First-principles data

dangling bond of Ge3≡Ge• type near the Ge(001)/GeO2 interface, 1.5 Å into the Ge from interface 2, total charge 0, reaction: Ge• + NH3 → Ge-NH2 + H
functional: HSE
remark: one path at one site in one model; the bonds that change differ from those named; the released atom ends up bonded, not free; an end point may not be fully relaxed; may include a change elsewhere in the stack; not checked against measurements
E_a (forward): 1.42 eV
E_a,rev: 1.12 eV
total-energy change from initial to final state: 0.31 eV

rearranged m-ZrO2(001) slab with HBr adsorbed on the bare surface at an areal density of 8.4 nm⁻², 1.07 nm² cell
functional: HSE06//r2SCAN+rVV10
remark: a rebuilt layer, which a real surface needn't reach
vacuum potential energy step change from the unmodified surface, relative to the deep-slab potential: 0.49 eV

cubic CaF2 in Fm-3m, cubic, complex of a F interstitial and a F interstitial, in its lowest form at each charge
functional: r²SCAN
remark: the spin is unsure; not checked against measurements
relaxation volume for q = +1, E_F at the VBM: 18.0 Å3
relaxation volume ΔV_rel of the +1 charge state, Fermi energy at the conduction band edge: 28.8 Å3

β-Si3N4(0001) with a NH2 coverage of 6.0 nm⁻² and a NH coverage of 6.0 nm⁻², etch step (*N)2(*NH)Si(NH2) + HCl(g) → (*N)2(*NH)SiCl + NH3(g) (HCl replacing NH2), 1.50 nm² cell
functional: HSE06-D3(BJ)//r2SCAN+rVV10
remark: r2SCAN+rVV10 missed its lab check on barriers; a higher saddle may lie on the way; the saddle covers only a later part of the step
activation energy from the adsorbed state: 1.92 eV
relative energy of the transition state, with the separated reactants as zero: 0.84 eV
overall barrier including desorption (largest rise from any state to a later one): 1.92 eV

3R-MoS2 in R3m, rhombohedral, Mn at an interstitial site, in the growth that favours it most, with chemical potentials relative to the elements of -0.84 eV for Mn
functional: r2SCAN+rVV10 with HSE06 band edges
remark: a lower state may be missing; not checked against measurements
defect formation energy of the +2 charge state for E_F at the valence band edge: 0.01 eV
defect formation energy of the +1 charge state for E_F at the valence band edge: 0.93 eV
defect formation energy of the 0 charge state for E_F at the valence band edge: 2.34 eV
defect formation energy of the -1 charge state for E_F at the valence band edge: 3.64 eV
defect formation energy of the -2 charge state for E_F at the valence band edge: 5.40 eV
midgap formation energy: 1.44 eV

NbC in Fm-3m, Pd migration by the vacancy mechanism, on Nb's site, paired with a vacancy of Nb
functional: PBEsol on r2SCAN geometries
remark: not checked against measurements; the ideal crystal is unstable in this method; activation energies built on it missed their lab check
migration barrier in all three dimensions: 4.05 eV
energy of the highest solute–vacancy exchange transition state above the lowest-energy solute–vacancy pair: 4.05 eV

the reaction OC(O)CFO* → CFC(O)O* + O* on Ir(100)
functional: r2SCAN+rVV10//rev-vdW-DF2
remark: not checked against measurements
ΔE_rxn (species adsorbed separately): -0.57 eV

oxidation of the In–P bond in the InP cluster model In(OH)2(H2O)-PH2 by H2O2 in aqueous solution, 2 further explicit waters, etchant at 1 mol/L, an alternative to the lowest path found, multistep oxidation
functional: ωB97M-V/C-PCM//B3LYP-D4
remark: this method missed its lab check; probably too high, as this functional overestimates saddles with a long O-O bond; the metal has fewer neighbors than in many solids, so may react far more easily than its film; the metal may hold too few waters; ωB97M-V's barriers on metals are below measured ones
ΔG‡ at 25 °C (maximum rise in G from the reactants or any prior minimum): 141.5 kJ mol⁻¹

adsorbed AlH(CH3)2Cl splitting into adsorbed AlH(CH3)Cl and CH3 on θ-CuAl2(101) (Al/Cu-terminated)
functional: optB88-vdW//rev-vdW-DF2
remark: this method puts whole depositions too far uphill; a bond is so stretched that an adsorbate may be little more than its pieces
ΔE_rxn (species adsorbed separately): -0.06 eV

4H-SiC, complex of Cl incorporated on the C sublattice and H at an interstitial site, on the quasi-cubic site of C, net spin 0 μB at charge +2 and 1 μB at charge +1
functional: DD-r2SCAN
E(+2/+1) - E_VBM: 2.36 eV
E_CBM - E(+2/+1): 1.14 eV

P21/c HfO2 with 3.12% of the cations replaced by Y and 3.12% by V, stress-free, one quasi-random Hf30YVO64 cell
functional: r2SCAN+rVV10
effective CN of O: 3.4
d_mean(O), bond length: 2.116 Å

HfZrO4 in Pc, vacancy of O next to interstitial H, on the O site with 1 Hf + 2 Zr neighbours at a mean 2.11 Å, net spin 0 μB at charge -1 and 1 μB at charge -2, in a metastable form at charge -1
functional: HISS
remark: such values missed their lab check
ΔE_rel at q = -1, initial geometry q = -2: 1.05 eV
dimensionless Huang–Rhys coupling constant S for the defect relaxing in charge state -1 from its charge -2 geometry: 34
accepting-mode phonon energy ħΩ for charge state -1, along the -1/-2 configuration coordinate: 25 meV
ΔE_rel at q = -2, initial geometry q = -1: 0.90 eV
dimensionless Huang–Rhys coupling constant S for the defect relaxing in charge state -2 from its charge -1 geometry: 27
accepting-mode phonon energy ħΩ for charge state -2, along the -1/-2 configuration coordinate: 26 meV

gas-phase oxidative addition of SiH2Cl2 to Rh(Me-amd)(CO)2, giving Rh(Me-amd)(SiH2Cl)Cl(CO)2, Me-amd: N,N'-dimethylacetamidinate
functional: ωB97M-V//ωB97X-D3(BJ)
remark: this method missed its lab check on activation energies; a lower saddle may exist
enthalpic barrier at 298 K from infinitely separated reactants along the singlet reaction path: 75.8 kJ mol⁻¹

amorphous Ga-Zn oxide (Ga:Zn = 5:1), Ga atom (bonded to 4 O; to 5 O without the defect; 2.44 Å from the defect) at an O vacancy holding two H (charge 0; as two H on metals; the missing O was bonded to 3 Ga; nearest metals Ga at 1.9 Å, Ga at 2.1 Å, Ga at 2.6 Å, Ga at 3.0 Å and Ga at 3.4 Å)
functional: HSE06 on r2SCAN geometries
remark: such values missed their lab check; a learned potential made the glass
nuclear quadrupole coupling constant C_Q of ⁷¹Ga: -21.7 MHz

the reaction Mo((CH3)3CN)2(N(CH3)2)2* → Mo((CH3)3CN)2(N(CH3)2)* + N(CH3)2* on Mo(110) precovered with 5.7 CH3 per nm², 1.75 nm² cell
functional: rev-vdW-DF2
remark: this method missed its lab check on clean surfaces' barriers; the saddle has no imaginary mode on a rigid slab; getting through the layer probably has a higher barrier; it binds differently on the clean surface
transition-state destabilization relative to the clean surface, both energies referenced to the gas (positive = less stable): 3.69 eV

CH2CN(a) → CHCN(a) + H(a) on HfN(100)-Hf/N
functional: harmonic transition-state theory on optB88-vdW//rev-vdW-DF2
remark: the same calculation in rev-vdW-DF2 missed its lab check on barriers
log10 of the forward rate coefficient in s⁻¹ at 200 °C: 1.6
log10 of the forward rate coefficient in s⁻¹ at 300 °C: 3.6
log10 of the forward rate coefficient in s⁻¹ at 400 °C: 5.0
log10 of the site-normalized backward rate constant in s⁻¹ at unit coverages, 300 °C: 2.3

amorphous In-Ga-Zn oxide (In:Ga:Zn = 2:1:1), O atom (bonded to 3 In; 3.26 Å from the defect) at interstitial H (charge +1; as a hydroxyl; nearest metals Ga at 2.3 Å, In at 2.6 Å, In at 2.8 Å, Ga at 3.1 Å and In at 3.2 Å)
functional: r²SCAN
remark: such values missed their lab check; a learned potential made the glass; includes a lasting rearrangement of the glass
electric quadrupole coupling constant C_Q of the O-17 nucleus: 4.55 MHz
asymmetry η_Q of the quadrupole coupling tensor: 0.58

cubic CoSi2 in Fm-3m, cubic, cleavage along a (111) plane doped with Mn at Co sites, fluorite-type structure, 2.05 Mn per nm² or 1 per 4 primitive cells of the plane, neutral cell, cut between atomic planes 1.53 Å apart, with Si outermost on both sides
functional: PBEsol on rescaled r2SCAN geometries
remark: not checked against measurements
change in relaxed ideal work of fracture per Mn atom (energy at the new surface minus that in the bulk, negative if embrittling): -0.05 eV
relative change in relaxed work of separation with respect to the pure crystal: -0.5 %
relaxed cleavage energy (sum over both faces): 3.41 J/m^2

a-InGaO (In:Ga = 1:5), O atom (neighbours Ga at 1.87 Å (which has 4 O), Ga at 1.97 Å (4 O), In at 2.27 Å (5 O), In at 2.47 Å (6 O); 1.48 Å from the defect) at an O vacancy (charge +2; the missing O was bonded to 3 Ga; nearest metals Ga at 1.6 Å, Ga at 2.0 Å, Ga at 2.1 Å, In at 2.9 Å and Ga at 3.6 Å), 1 eV broadening, energy scale calibrated to ZnO's measured peak
functional: r2SCAN with half a core hole
remark: such values missed their lab check; a learned potential made the glass
O K-edge absorption onset at a cross section of 0.25 Mb: 532.45 eV
absorption-weighted mean photon energy ⟨E⟩ at the O K edge from 528 to 548 eV: 538.71 eV
1st peak energy in O K-XANES (of 2 peaks): 534.4 eV
energy position of oxygen K-edge XANES peak 2 of 2: 541.7 eV

wet-chemical scission of the zirconium silicate model compound Zr(OSiH3)2(OH)–OSiH3 at its Zr–O linkage by HF combined with H3O⁺ in aqueous medium, 3 further explicit waters, etchant at 1 mol/L, its parts already together, a path on which the metal first binds the new group
functional: LC-ωPBE-D3(BJ)/SMD//B3LYP-D4
remark: this method missed its lab check; includes the metal's uptake of water; the metal may hold too few waters; forms with a further bridge, which can be much lower, were left out
Gibbs free energy of association of the separated reactants into the reactant complex at 25 °C: -60.5 kJ mol⁻¹
ΔG‡(TS1) vs. separated reactants (Zr–F formation, 25 °C): -25.4 kJ mol⁻¹
Gibbs free energy of the first intermediate (bond intact, new non-water ligand on the metal) relative to the separated reactants at 25 °C: -31.6 kJ mol⁻¹
ΔG‡ of TS2 (2 H transfers) measured from the separated reactants at 25 °C: -27.0 kJ mol⁻¹
Gibbs free energy change at 25 °C from the separated reactants to the second intermediate, with the bond intact and a new non-water ligand on the metal center: -80.2 kJ mol⁻¹
third-intermediate free energy relative to infinitely separated reactants (non-water ligand added to the metal, bond still intact, T = 25 °C): -76.6 kJ mol⁻¹

baddeleyite-type HfO2, complex of Sc incorporated on the Hf sublattice and a vacancy on the O sublattice, charge +2, spin 1/2, on the O site with 3 Hf at a mean 2.08 Å, about C1 symmetry, nucleus: Hf with 7 O at 2.03 to 2.23 Å, 2.19 Å from the atom with the most spin
functional: HSE
remark: the isotropic part lacks core polarization
principal component of A(¹⁷⁷Hf) with the smallest absolute value: -11.8 MHz
¹⁷⁷Hf HFC principal value A_ii (second largest in magnitude): -12.5 MHz
¹⁷⁷Hf A-tensor eigenvalue of largest magnitude: -13.3 MHz

Al2O3(1-102) (α phase, clean surface), ordered monolayer of the phosphonic acid C18H39O3P (R-PO(OH)2 → RPO3H* + H*, R = octadecyl, H* on a surface anion), 4.11 molecules per nm², 1 per cell
functional: r2SCAN+rVV10 on rev-vdW-DF2 geometries
remark: this kind of calculation missed its lab check; such changes were mostly too negative
vacuum level shift ΔE_vac on coating, excluding band bending: -1.10 eV

vapor-phase oxidative addition (OA) step Ni(CO)3 + PH3 → NiH(PH2)(CO)3
functional: PBE0-D3(BJ)//ωB97X-D3(BJ)
remark: the same calculation in ωB97M-V missed its lab check on transition metals' reaction enthalpies; a species has a lower, rearranged form
ΔH of reaction at 298 K: 37.7 kJ mol⁻¹

TaCl5* dissociation into TaCl4* and Cl* on Al-terminated Al3Ta(110) with 17.2 preadsorbed H atoms per nm², 1.4 nm² cell
functional: optB88-vdW//rev-vdW-DF2
remark: the same calculation in rev-vdW-DF2 missed its lab check on clean surfaces' barriers; the surface itself rearranges; the search may have missed a lower arrangement of the layer; may include a further rebuilding of the surface; it binds differently on the clean surface
transition-state destabilization relative to the clean surface, both energies referenced to the gas (positive = less stable): 0.41 eV

HI on the Si-terminated RhSi(011) surface (MnP type, axes b < a < c) with a precoverage of 8.8 I per nm², 1.58 nm² cell
functional: rev-vdW-DF2
remark: this method missed its lab check on clean surfaces; an adsorbed state may be short-lived; it binds differently on the clean surface
change in E_ads with respect to the pristine surface (positive = less strongly bound): 0.15 eV

a-InGaZnO4, one N2 molecule, at one cell's lowest site, centred 2.47 Å from the nearest atom of the undisturbed glass, closest contact N to Zn 2.47 Å
functional: r2SCAN on r2SCAN+rVV10 geometries
remark: not checked against measurements; a learned potential made the glass
gas insertion energy E_ins (w.r.t. the free gas, negative for binding): 0.77 eV

wurtzite AlN, complex of Mg incorporated on the Al sublattice and Mg incorporated on the Al sublattice, charge 0, spin 1, about Cs symmetry, nucleus: Mg with 4 N at 1.99 to 2.19 Å, part of the defect, 2.19 Å from the atom with the most spin
functional: PBEsol on HSE06 geometries
remark: the isotropic part lacks core polarization
²⁵Mg isotropic hyperfine coupling constant: 2.15 MHz
²⁵Mg axial hyperfine parameter b (A∥ = a + 2b): -0.61 MHz

protolytic ligand substitution of GaF3(g) with (CH3)3CNH2(g) that produces Ga((CH3)3CNH)F2(g) and releases HF(g)
functional: collision-limit rate theory on PBE0-D3(BJ)//ωB97X-D3(BJ)
remark: the same calculation in ωB97M-V missed its lab check on rates; no saddle was found, and the real rate may be far lower; the pair may be trapped as a complex
decadic logarithm of an upper limit on the reaction rate constant in cm³ per molecule per second at 100 °C in the high-pressure limit: -12.1
decadic logarithm of an upper limit on the reaction rate constant in cm³ per molecule per second at 200 °C in the high-pressure limit: -11.6
decadic logarithm of an upper limit on the reaction rate constant in cm³ per molecule per second at 300 °C in the high-pressure limit: -11.3
decadic logarithm of an upper limit on the reaction rate constant in cm³ per molecule per second at 400 °C in the high-pressure limit: -11.1

bixbyite In2O3 in Ia-3, cubic, complex of Zn incorporated on the In sublattice and H at an interstitial site, on the In site with 6 O neighbours at a mean 2.19 Å, net spin 1 μB at charge +1 and 0 μB at charge 0, in a metastable form at charge 0
functional: HSE06 + one-dimensional multiphonon theory
remark: the host also self-traps holes; from an extrapolated curve; such values missed their lab check badly, and real capture can be far faster
hole trapping cross-section at 300 K, direct multiphonon mechanism, trap charge 0 before capture: 2.7e-15 cm²
hole trapping cross-section at 150 K, direct multiphonon mechanism, trap charge 0 before capture: 3.9e-15 cm²
hole trapping cross-section at 450 K, direct multiphonon mechanism, trap charge 0 before capture: 2.2e-15 cm²
hole capture coefficient C_p at 300 K by direct multiphonon capture, initial charge state 0: 1.4e-08 cm³/s
activation energy of the hole capture cross section near 300 K for charge state 0: -0.01 eV

the reaction OH* → H* + O* on Rh(100)
functional: RPBE//rev-vdW-DF2
remark: not checked against measurements
ΔE_rxn (species adsorbed separately): 0.17 eV

tetragonal TiTaN2 in I41/amd, tetragonal, Sb incorporated on the Ti sublattice, an ordered alloy
functional: RPBE on r2SCAN geometries
remark: not checked against measurements
Sb impurity formation energy, referenced to bulk Sb and bulk Ti: 7.67 eV

a-MgSiO3, reaction Si-O + HBr → Si-Br + H-O of one molecule with one Si-O bond, at one 1.64 Å bond picked for a low transition state, with the attacked Si bonded to 4 O, and the leaving O to 1 Si and 2 Mg at angles of 116° and 134° to the bond
functional: r2SCAN on r2SCAN+rVV10 geometries
remark: barely checked against measurements; a learned potential made the glass; other bonds change too; probably about 0.2 eV too low, to judge by coupled cluster on molecules; the search is unsure in glasses with a metal; the highest of 2 saddles; includes the molecule's move from another atom, where it may react more easily; next to no barrier is left with zero-point energy; a higher saddle may lie on the way
E_TS − E(lowest state of the molecule beside the bond): 0.04 eV